Task: estimate the HSE06 hybrid DFT result for RbLiBe2Cl6 in R-3.
Answer: computed min. direct gap 7.24 eV and computed Eg^SOC 7.14 eV

Q: What does r2SCAN meta-GGA give for Ti2IrPd in Fm-3m?
A: The ε″ (interband, 0.5 eV) is 93, the ε″ (interband, 0.75 eV) is 68, the ε″ (interband, 1 eV) is 36, the ε″ (interband, 1.25 eV) is 18, the ε″ (interband, 1.5 eV) is 14 and the ε″ (interband, 2 eV) is 9.8.

Q: What does r²SCAN+rVV10 give for K2NpSbTe4 in P2/m?
A: The hole effective mass along the b axis is 2.6 m₀, the hole effective mass at 3 degrees from the crystallographic c direction is 4.8 m₀ and the hole effective mass at 3° from the normal to the bc plane is 43 m₀.

Q: What does HSE06 hybrid DFT give for SrLaNiO4 in Cmcm?
A: The computed band gap is 0.0 eV.

Q: What does r2SCAN meta-GGA give for La2HfPt3Ge4 in P-4m2?
A: The cell volume per atom is 20 Å3/atom.

Task: estimate the r2SCAN meta-GGA result for La2Ir3PdGa4 in P-4m2.
Answer: absolute value of eQV_zz/h at the palladium nucleus 153 MHz and highest pure quadrupole resonance frequency of palladium 46.0 MHz

Task: estimate the r2SCAN meta-GGA result for La4RuSi in C2/c.
Answer: 3p-projected electron count per Si site in the occupied bands 2.9 and occupied Si 3p band center relative to the Fermi level -1.80 eV

Q: What does r2SCAN meta-GGA give for In5Ga4Sn2 in C2/m?
A: The ε″ (interband, 0.5 eV) is 157, the ε″ (interband, 0.75 eV) is 117, the ε″ (interband, 1 eV) is 89, the ε″ (interband, 1.25 eV) is 68, the ε″ (interband, 1.5 eV) is 54 and the ε″ (interband, 2 eV) is 26.

Task: estimate the r2SCAN meta-GGA result for LaGa2Al in Ama2.
Answer: 5d-projected electron count per La site in the occupied bands 2.3, occupied La 5d band center relative to the Fermi level -2.02 eV, 4f-projected electron count per La site in the occupied bands 0.1, occupied La 4f band center relative to the Fermi level -1.36 eV, 4s-projected electron count per Ga site in the occupied bands 1.1 and occupied Ga 4s band center relative to the Fermi level -5.85 eV

Q: What does r2SCAN meta-GGA give for SrAg2 in P6/mmm?
A: The elastic stiffness constant C11 is 81.4 GPa, the elastic stiffness constant C12 is 51.4 GPa, the elastic stiffness constant C13 is 26.8 GPa, the elastic stiffness constant C33 is 42.6 GPa and the elastic stiffness constant C44 is 19.3 GPa.

Q: What does r²SCAN+U give for Na2CrTi3(PO4)6 in P1?
A: The local magnetic moment on Cr is 1.75 μ_B.

Q: What does r²SCAN+rVV10 give for La4Bi2O in I4/mmm?
A: The absolute value of eQV_zz/h at the oxygen nucleus is 3.82 MHz and the highest pure quadrupole resonance frequency of oxygen is 1.14 MHz.

Task: estimate the r2SCAN meta-GGA result for Y3IrS2 in I4/mmm.
Answer: 4d-projected electron count per Y site in the occupied bands 2.0, occupied Y 4d band center relative to the Fermi level -3.47 eV, 5d-projected electron count per Ir site in the occupied bands 8.2, occupied Ir 5d band center relative to the Fermi level -2.66 eV, 3p-projected electron count per S site in the occupied bands 4.7 and occupied S 3p band center relative to the Fermi level -5.05 eV

Q: What does r2SCAN meta-GGA give for Rh3Zn2 in P4/mmm?
A: The average interband dielectric loss factor ε″ over the 800–2500 nm band is 62.

Q: What does r2SCAN meta-GGA give for CoPt2 in Immm?
A: The 3d-projected electron count per Co site in the occupied bands is 7.6, the occupied Co 3d band center relative to the Fermi level is -2.70 eV, the 5d-projected electron count per Pt site in the occupied bands is 9.0 and the occupied Pt 5d band center relative to the Fermi level is -3.57 eV.

Q: What does r2SCAN meta-GGA give for WPd4 in I4/m?
A: The G is 85.6 GPa, the elastic modulus (E) is 229 GPa, the Poisson ratio (ν) is 0.34, the mass per unit volume is 13.7 g/cm^3, the bulk modulus B is 231 GPa and the A^U is 0.90.